DFT results

Q: What does LDA give for MoNi2Al (P4/mmm, #123) (remark: doubtful: it includes the strain energy of another functional's geometry)?
A: The formation energy from the elements is -0.35 eV per atom.